DFT results

tetragonal Ca$_{2}$NiIr$_{3}$Ga$_{4}$ (P$\bar{4}$m2), iridium-193 Mössbauer spectra by r²SCAN → mean isomer shift against Ir metal 0.87 mm/s
tetragonal MgMo$_{4}$Ir$_{5}$ (P4/mmm), iridium-193 Mössbauer spectra by r²SCAN → mean isomer shift against Ir metal 0.96 mm/s
La3Sc7Ir4 (C2/m), 193Ir Mössbauer spectrum by r²SCAN → mean isomer shift against Ir metal 2.43 mm/s
Ti4Ir3Pd (Pmma), 193Ir Mössbauer spectrum by r²SCAN → mean isomer shift against Ir metal 1.49 mm/s